Computed values

With HSE06+D3, we obtain for monoclinic KO₂H₃ (P2₁/c, monoclinic) a magnetic moment per atom of 0.0 μ_B/atom.